Computed values

Compound & System & Theory & Remark & Defect-induced Si 2p BE shift in the initial-state approximation (one atom, 4.7 Å from the defect center) [eV] & Defect-induced O 1s BE shift in the initial-state approximation (one atom, 4.9 Å from the defect center) [eV] & Defect-induced Si 2p BE shift in the initial-state approximation (one atom, 5.3 Å from the defect center) [eV] \\
\hline
SiO2/Si(001) (model 3) & regular Si-Si bond with added 2 H (charge 0; 0.6 Å into the Si from the interface; nearest its centre are Si at 1.4 Å, O at 1.5 Å and O at 1.6 Å) in a stack & PBEsol on HSE06 geometries & atoms' shifts narrowly missed their lab check; one small model of the interface; atoms move off their sites; a lower structure may be missing & 0.09 & 0.08 & 0.01 \\